Within HSE06+SOC, electrons in the conduction band of Zn4OF6 (#137) is found to have a Seebeck coefficient α for a doping density of 1e+18/cm³ at 900 K of -521 uV/K, a Seebeck coefficient α for a doping density of 1e+19/cm³ at 900 K of -325 uV/K and a Seebeck coefficient α for a doping density of 1e+20/cm³ at 900 K of -145 uV/K.
Holes in SeO2 (P212121) was studied in r2SCAN+SOC (remark: The holes are so heavy that they may hop rather than move in bands, which the calculation assumes), where its Seebeck coefficient α for a doping density of 1e+18/cm³ at 900 K equals 885 uV/K, its Seebeck coefficient α for a doping density of 1e+19/cm³ at 900 K equals 686 uV/K, its Seebeck coefficient α for a doping density of 1e+20/cm³ at 900 K equals 488 uV/K and its Seebeck coefficient α for a doping density of 1e+21/cm³ at 900 K equals 287 uV/K.
Within r2SCAN+SOC, electrons in YAl3O6 (C2/c) is found to have a Seebeck coefficient α for a doping density of 1e+18/cm³ at 900 K of -554 uV/K, a Seebeck coefficient α for a doping density of 1e+19/cm³ at 900 K of -357 uV/K, a Seebeck coefficient α for a doping density of 1e+20/cm³ at 900 K of -172 uV/K and a Seebeck coefficient α for a doping density of 1e+21/cm³ at 900 K of -46 uV/K.
Within HSE06+SOC, electrons in the conduction band of Cu3TaTeSe2S (#8) is found to have a Seebeck coefficient α for a doping density of 1e+18/cm³ at 900 K of -742 uV/K, a Seebeck coefficient α for a doping density of 1e+19/cm³ at 900 K of -544 uV/K, a Seebeck coefficient α for a doping density of 1e+20/cm³ at 900 K of -345 uV/K and a Seebeck coefficient α for a doping density of 1e+21/cm³ at 900 K of -148 uV/K.
Within r2SCAN+SOC, electrons in the conduction band of La3PdGa5O14 (#150) (remark: The electrons are so heavy that they may hop rather than move in bands, which the calculation assumes) is found to have a Seebeck coefficient α for a doping density of 1e+18/cm³ at 900 K of -809 uV/K, a Seebeck coefficient α for a doping density of 1e+19/cm³ at 900 K of -610 uV/K, a Seebeck coefficient α for a doping density of 1e+20/cm³ at 900 K of -412 uV/K and a Seebeck coefficient α for a doping density of 1e+21/cm³ at 900 K of -210 uV/K.
Within r2SCAN+SOC, hole transport in BaSe2S (#113) (remark: The undoped crystal's own electrons and holes change the coefficient by 10 μV/K or more up to 10¹⁸ per cm³ at 900 K, and the second set's often at heavier doping and lower temperature too. Those values hang on the gap, and on giving electrons and holes the same relaxation time. r2SCAN usually makes a gap too narrow. HSE06 gives these bands a gap of 1.86 eV) is found to have a Seebeck coefficient α for a doping density of 1e+18/cm³ at 900 K of 766 uV/K, a Seebeck coefficient α for a doping density of 1e+19/cm³ at 900 K of 615 uV/K, a Seebeck coefficient α for a doping density of 1e+20/cm³ at 900 K of 418 uV/K and a Seebeck coefficient α for a doping density of 1e+21/cm³ at 900 K of 224 uV/K.
Holes in K2PtCl4 (P4/mmm) was studied in HSE06+SOC, where its Seebeck coefficient α for a doping density of 1e+18/cm³ at 900 K equals 786 uV/K, its Seebeck coefficient α for a doping density of 1e+19/cm³ at 900 K equals 588 uV/K, its Seebeck coefficient α for a doping density of 1e+20/cm³ at 900 K equals 389 uV/K and its Seebeck coefficient α for a doping density of 1e+21/cm³ at 900 K equals 186 uV/K.
Within r2SCAN+SOC, hole transport in Li2BaCd2Ge2 (#166) (remark: The undoped crystal's own electrons and holes change the coefficient by 10 μV/K or more up to 10²¹ per cm³ at 300 K, up to 10²¹ at 600 K and up to 10²¹ at 900 K, and the second set's often at heavier doping and lower temperature too. Those values, of which some even have their sign reversed, hang on the overlap, and on giving electrons and holes the same relaxation time. r2SCAN can close a real gap. HSE06 gives these bands no gap) is found to have a Seebeck coefficient α for a doping density of 1e+18/cm³ at 900 K of -15 uV/K, a Seebeck coefficient α for a doping density of 1e+19/cm³ at 900 K of -15 uV/K, a Seebeck coefficient α for a doping density of 1e+20/cm³ at 900 K of -14 uV/K and a Seebeck coefficient α for a doping density of 1e+21/cm³ at 900 K of -4 uV/K.
Within HSE06+SOC, electrons in La2ZnSnS5 (Cmc21) is found to have a Seebeck coefficient α for a doping density of 1e+18/cm³ at 900 K of -588 uV/K, a Seebeck coefficient α for a doping density of 1e+19/cm³ at 900 K of -421 uV/K, a Seebeck coefficient α for a doping density of 1e+20/cm³ at 900 K of -227 uV/K and a Seebeck coefficient α for a doping density of 1e+21/cm³ at 900 K of -61 uV/K.
Within r2SCAN+SOC, electrons in the conduction band of antiperovskite Mg3AsN is found to have a Seebeck coefficient α for a doping density of 1e+18/cm³ at 900 K of -650 uV/K, a Seebeck coefficient α for a doping density of 1e+19/cm³ at 900 K of -452 uV/K, a Seebeck coefficient α for a doping density of 1e+20/cm³ at 900 K of -260 uV/K and a Seebeck coefficient α for a doping density of 1e+21/cm³ at 900 K of -101 uV/K.
Electrons in PrRh3C (Pm-3m) was studied in HSE06 hybrid DFT, where its Seebeck coefficient α for a doping density of 1e+18/cm³ at 900 K equals -7 uV/K, its Seebeck coefficient α for a doping density of 1e+19/cm³ at 900 K equals -7 uV/K, its Seebeck coefficient α for a doping density of 1e+20/cm³ at 900 K equals -8 uV/K and its Seebeck coefficient α for a doping density of 1e+21/cm³ at 900 K equals -14 uV/K.
Electrons in the conduction band of Ba3GeO5 (#140) was studied in r2SCAN+SOC, where its Seebeck coefficient α for a doping density of 1e+18/cm³ at 900 K equals -666 uV/K, its Seebeck coefficient α for a doping density of 1e+19/cm³ at 900 K equals -469 uV/K, its Seebeck coefficient α for a doping density of 1e+20/cm³ at 900 K equals -288 uV/K and its Seebeck coefficient α for a doping density of 1e+21/cm³ at 900 K equals -140 uV/K.
Within r2SCAN+SOC, electrons in the conduction band of rock-salt SnTe (remark: The undoped crystal's own electrons and holes change the coefficient by 10 μV/K or more up to 10¹⁸ per cm³ at 300 K, up to 10¹⁹ at 600 K and up to 10²⁰ at 900 K, and the second set's often at heavier doping and lower temperature too. Those values, of which some even have their sign reversed, hang on the gap, and on giving electrons and holes the same relaxation time. r2SCAN usually makes a gap too narrow. HSE06 gives these bands a gap of 0.06 eV) is found to have a Seebeck coefficient α for a doping density of 1e+18/cm³ at 900 K of 52 uV/K, a Seebeck coefficient α for a doping density of 1e+19/cm³ at 900 K of 4 uV/K, a Seebeck coefficient α for a doping density of 1e+20/cm³ at 900 K of -240 uV/K and a Seebeck coefficient α for a doping density of 1e+21/cm³ at 900 K of -169 uV/K.
Within r2SCAN+SOC, holes in BiGaSe3 (Ama2) (remark: The undoped crystal's own electrons and holes change the coefficient by 10 μV/K or more up to 10¹⁸ per cm³ at 900 K, and the second set's often at heavier doping and lower temperature too. Those values hang on the gap, and on giving electrons and holes the same relaxation time. r2SCAN usually makes a gap too narrow. HSE06 gives these bands a gap of 1.48 eV) is found to have a Seebeck coefficient α for a doping density of 1e+18/cm³ at 900 K of 720 uV/K, a Seebeck coefficient α for a doping density of 1e+19/cm³ at 900 K of 547 uV/K, a Seebeck coefficient α for a doping density of 1e+20/cm³ at 900 K of 350 uV/K and a Seebeck coefficient α for a doping density of 1e+21/cm³ at 900 K of 160 uV/K.
Within HSE06+SOC, holes in CuGaCl4 (P-42c) (remark: The holes are so heavy that they may hop rather than move in bands, which the calculation assumes) is found to have a Seebeck coefficient α for a doping density of 1e+18/cm³ at 900 K of 874 uV/K, a Seebeck coefficient α for a doping density of 1e+19/cm³ at 900 K of 676 uV/K, a Seebeck coefficient α for a doping density of 1e+20/cm³ at 900 K of 478 uV/K and a Seebeck coefficient α for a doping density of 1e+21/cm³ at 900 K of 280 uV/K.
Within HSE06+SOC, hole transport in monoclinic ScOF (#14) is found to have a Seebeck coefficient α for a doping density of 1e+18/cm³ at 900 K of 860 uV/K, a Seebeck coefficient α for a doping density of 1e+19/cm³ at 900 K of 662 uV/K, a Seebeck coefficient α for a doping density of 1e+20/cm³ at 900 K of 464 uV/K and a Seebeck coefficient α for a doping density of 1e+21/cm³ at 900 K of 266 uV/K.
Electrons in As2Se2S (R-3m) was studied in r2SCAN+SOC (remark: The undoped crystal's own electrons and holes change the coefficient by 10 μV/K or more up to 10¹⁸ per cm³ at 600 K and up to 10¹⁹ at 900 K, and the second set's often at heavier doping and lower temperature too. Those values hang on the gap, and on giving electrons and holes the same relaxation time. r2SCAN usually makes a gap too narrow. HSE06 gives these bands a gap of 0.80 eV), where its Seebeck coefficient α for a doping density of 1e+18/cm³ at 900 K equals -149 uV/K, its Seebeck coefficient α for a doping density of 1e+19/cm³ at 900 K equals -360 uV/K, its Seebeck coefficient α for a doping density of 1e+20/cm³ at 900 K equals -232 uV/K and its Seebeck coefficient α for a doping density of 1e+21/cm³ at 900 K equals -113 uV/K.
Electrons in the conduction band of ZrS3 (#11) was studied in r2SCAN+SOC, where its Seebeck coefficient α for a doping density of 1e+18/cm³ at 900 K equals -660 uV/K, its Seebeck coefficient α for a doping density of 1e+19/cm³ at 900 K equals -463 uV/K, its Seebeck coefficient α for a doping density of 1e+20/cm³ at 900 K equals -269 uV/K and its Seebeck coefficient α for a doping density of 1e+21/cm³ at 900 K equals -124 uV/K.
Within r2SCAN+SOC, hole transport in Ti2InC (#194) (remark: The undoped crystal's own electrons and holes change the coefficient by 10 μV/K or more up to 10²¹ per cm³ at 300 K, up to 10²¹ at 600 K and up to 10²¹ at 900 K, and the second set's often at heavier doping and lower temperature too. Those values hang on the overlap, and on giving electrons and holes the same relaxation time. r2SCAN can close a real gap. HSE06 gives these bands no gap) is found to have a Seebeck coefficient α for a doping density of 1e+18/cm³ at 900 K of 19 uV/K, a Seebeck coefficient α for a doping density of 1e+19/cm³ at 900 K of 19 uV/K, a Seebeck coefficient α for a doping density of 1e+20/cm³ at 900 K of 19 uV/K and a Seebeck coefficient α for a doping density of 1e+21/cm³ at 900 K of 20 uV/K.
Within r2SCAN+SOC, electrons in Cd4Al6O12Te (I-43m) is found to have a Seebeck coefficient α for a doping density of 1e+18/cm³ at 900 K of -503 uV/K, a Seebeck coefficient α for a doping density of 1e+19/cm³ at 900 K of -307 uV/K and a Seebeck coefficient α for a doping density of 1e+20/cm³ at 900 K of -132 uV/K.
Within HSE06+SOC, hole transport in ordered Ba0.5Sr0.5TiO3 (#107) is found to have a Seebeck coefficient α for a doping density of 1e+18/cm³ at 900 K of 789 uV/K, a Seebeck coefficient α for a doping density of 1e+19/cm³ at 900 K of 591 uV/K, a Seebeck coefficient α for a doping density of 1e+20/cm³ at 900 K of 394 uV/K and a Seebeck coefficient α for a doping density of 1e+21/cm³ at 900 K of 211 uV/K.
Holes in AgTeSe3 (C2/m) was studied in r2SCAN+SOC (remark: The undoped crystal's own electrons and holes change the coefficient by 10 μV/K or more up to 10²⁰ per cm³ at 300 K, up to 10²⁰ at 600 K and up to 10²¹ at 900 K, and the second set's often at heavier doping and lower temperature too. Those values, of which some even have their sign reversed, hang on the overlap, and on giving electrons and holes the same relaxation time. r2SCAN can close a real gap. HSE06 gives these bands a gap of 0.16 eV), where its Seebeck coefficient α for a doping density of 1e+18/cm³ at 900 K equals -38 uV/K, its Seebeck coefficient α for a doping density of 1e+19/cm³ at 900 K equals -36 uV/K, its Seebeck coefficient α for a doping density of 1e+20/cm³ at 900 K equals -15 uV/K and its Seebeck coefficient α for a doping density of 1e+21/cm³ at 900 K equals 43 uV/K.
Within HSE06+SOC, hole transport in Ba2YNbO6 (#87) is found to have a Seebeck coefficient α for a doping density of 1e+18/cm³ at 900 K of 861 uV/K, a Seebeck coefficient α for a doping density of 1e+19/cm³ at 900 K of 662 uV/K, a Seebeck coefficient α for a doping density of 1e+20/cm³ at 900 K of 464 uV/K and a Seebeck coefficient α for a doping density of 1e+21/cm³ at 900 K of 266 uV/K.
Within r2SCAN+SOC, electrons in the conduction band of CdInPSe (#160) is found to have a Seebeck coefficient α for a doping density of 1e+18/cm³ at 900 K of -332 uV/K and a Seebeck coefficient α for a doping density of 1e+19/cm³ at 900 K of -158 uV/K.
Within r2SCAN+SOC, electrons in the conduction band of BiGa2O2(AsO4) (#15) is found to have a Seebeck coefficient α for a doping density of 1e+18/cm³ at 900 K of -577 uV/K, a Seebeck coefficient α for a doping density of 1e+19/cm³ at 900 K of -380 uV/K, a Seebeck coefficient α for a doping density of 1e+20/cm³ at 900 K of -192 uV/K and a Seebeck coefficient α for a doping density of 1e+21/cm³ at 900 K of -52 uV/K.
Within r2SCAN+SOC, hole transport in Cd(H2PO3)2·H2O (#2) is found to have a Seebeck coefficient α for a doping density of 1e+18/cm³ at 900 K of 832 uV/K, a Seebeck coefficient α for a doping density of 1e+19/cm³ at 900 K of 634 uV/K, a Seebeck coefficient α for a doping density of 1e+20/cm³ at 900 K of 436 uV/K and a Seebeck coefficient α for a doping density of 1e+21/cm³ at 900 K of 241 uV/K.
Within r2SCAN+SOC, holes in BaCu3InS4 (Ama2) (remark: The undoped crystal's own electrons and holes change the coefficient by 10 μV/K or more up to 10¹⁸ per cm³ at 900 K, and the second set's often at heavier doping and lower temperature too. Those values hang on the gap, and on giving electrons and holes the same relaxation time. r2SCAN usually makes a gap too narrow. HSE06 gives these bands a gap of 2.03 eV) is found to have a Seebeck coefficient α for a doping density of 1e+18/cm³ at 900 K of 687 uV/K, a Seebeck coefficient α for a doping density of 1e+19/cm³ at 900 K of 528 uV/K, a Seebeck coefficient α for a doping density of 1e+20/cm³ at 900 K of 331 uV/K and a Seebeck coefficient α for a doping density of 1e+21/cm³ at 900 K of 137 uV/K.
Electrons in Ti3Ni4Sb4 (I-42m) was studied in HSE06+SOC, where its Seebeck coefficient α for a doping density of 1e+18/cm³ at 900 K equals -185 uV/K, its Seebeck coefficient α for a doping density of 1e+19/cm³ at 900 K equals -464 uV/K, its Seebeck coefficient α for a doping density of 1e+20/cm³ at 900 K equals -315 uV/K and its Seebeck coefficient α for a doping density of 1e+21/cm³ at 900 K equals -146 uV/K.
Electrons in the conduction band of HfSn2F8 (#12) was studied in HSE06+SOC, where its Seebeck coefficient α for a doping density of 1e+18/cm³ at 900 K equals -745 uV/K, its Seebeck coefficient α for a doping density of 1e+19/cm³ at 900 K equals -547 uV/K, its Seebeck coefficient α for a doping density of 1e+20/cm³ at 900 K equals -348 uV/K and its Seebeck coefficient α for a doping density of 1e+21/cm³ at 900 K equals -150 uV/K.
Within r2SCAN+SOC, holes in N2O4 (P-1) is found to have a Seebeck coefficient α for a doping density of 1e+18/cm³ at 900 K of 805 uV/K, a Seebeck coefficient α for a doping density of 1e+19/cm³ at 900 K of 607 uV/K, a Seebeck coefficient α for a doping density of 1e+20/cm³ at 900 K of 408 uV/K and a Seebeck coefficient α for a doping density of 1e+21/cm³ at 900 K of 212 uV/K.
Electrons in the conduction band of ScCuGe (#189) was studied in r2SCAN+SOC (remark: The undoped crystal's own electrons and holes change the coefficient by 10 μV/K or more up to 10²¹ per cm³ at 300 K, up to 10²¹ at 600 K and up to 10²¹ at 900 K, and the second set's often at heavier doping and lower temperature too. Those values hang on the overlap, and on giving electrons and holes the same relaxation time. r2SCAN can close a real gap. HSE06 gives these bands no gap), where its Seebeck coefficient α for a doping density of 1e+18/cm³ at 900 K equals -8 uV/K, its Seebeck coefficient α for a doping density of 1e+19/cm³ at 900 K equals -8 uV/K, its Seebeck coefficient α for a doping density of 1e+20/cm³ at 900 K equals -9 uV/K and its Seebeck coefficient α for a doping density of 1e+21/cm³ at 900 K equals -16 uV/K.
Hole transport in Ca4Sb2Te (#122) was studied in r2SCAN+SOC, where its Seebeck coefficient α for a doping density of 1e+18/cm³ at 900 K equals 567 uV/K, its Seebeck coefficient α for a doping density of 1e+19/cm³ at 900 K equals 372 uV/K, its Seebeck coefficient α for a doping density of 1e+20/cm³ at 900 K equals 193 uV/K and its Seebeck coefficient α for a doping density of 1e+21/cm³ at 900 K equals 61 uV/K.